Calculations on a Re₄VTa₅(105) slab (P4/mmm) with DFT (PBEsol) yield a vacuum work function of 4.82 eV. Calculations on the (22-43) surface of TiGe2 (P6222) with DFT (r2SCAN) yield a vacuum work function of 4.17 eV. With r2SCAN+rVV10, we obtain for an Au₇Cs₃(110) slab (Cmmm) a vacuum work function of 2.43 eV. With DFT (r2SCAN), we obtain for the (001) surface of Na4Ag2O (P4/nmm) a vacuum work function of 2.33 eV. With DFT (r2SCAN), we obtain for the (21-30) surface of Sc3SiN2 (P63/mmc) a vacuum work function of 2.39 eV. With DFT (PBEsol), we obtain for a Cr₂U₂C₃(100) slab (C2/m) (non-spin-polarized) a vacuum work function of 3.81 eV. Calculations on a Cd₄Cu₅Mg(100) slab (P4/m) with DFT (r2SCAN) yield a vacuum work function of 4.22 eV. With DFT (r2SCAN), we obtain for a Si₁₃As₉(101) slab (P2/m) a vacuum work function of 5.02 eV. With DFT (r2SCAN), we obtain for a HgNi(211) slab (Pm3̄m) (non-spin-polarized) a vacuum work function of 4.59 eV. Calculations on the (010) surface of ThTe2S (Cmcm) with r2SCAN+rVV10 yield a vacuum work function of 4.20 eV. With DFT (r2SCAN), we obtain for the (110) surface of Cu2In3Sn (Fmm2) a vacuum work function of 4.06 eV. With DFT (PBEsol), we obtain for a ZnAgPdDy(210) slab (F4̄3m) a vacuum work function of 3.77 eV. With r2SCAN+rVV10, we obtain for a WTiO₄(131) slab (Cmcm) a vacuum work function of 4.63 eV. Calculations on a TaHf₃Sc₈N₁₂(133̄) slab (C2/m) with DFT (r2SCAN) yield a vacuum work function of 1.94 eV. With DFT (r2SCAN), we obtain for an Os₂B(101̄1) slab (P6₃/mmc) a vacuum work function of 5.26 eV. With DFT (PBEsol), we obtain for the (111) surface of Pd2InSb (P4/mmm) a vacuum work function of 4.49 eV.